First-principles data

According to PBEsol+DMFT, Ni4ZnAs3 (P-6m2) has a largest lasting moment of a d shell in the paramagnet of 0.086 μB, a largest instantaneous moment of a d shell of 1.014 μB and a mass enhancement of the quasiparticles of 1.277.